DFT results

RPBE run on adsorbed HBr on bare Rh(111), molecular adsorption, coverage 1.01 nm⁻² (remark: at best metastable, as a reacted form is lower in r2SCAN+rVV10) finished: shortest adsorbate–surface Br–Rh distance = 2.82 Å